DFT results

The (101) surface of LiScF4 (space group I41/a) (ending in F over F, Li and F, from the bulk band edges) was studied in DFT-HSE06, where its electron affinity equals 2.2 eV.
The (010) surface of ordered Cd₀.₅Zn₀.₅S (space group Pmc2₁) (top layer S, then Zn, from the bulk band edges) was studied in DFT-r2SCAN, where its electron affinity equals 4.4 eV.